Computed values

- K1 S2 Y1 in R-3m, (11-20) face, 6.1 Å thick film: HSE06 hybrid DFT calculated E_g^dir 2.819 eV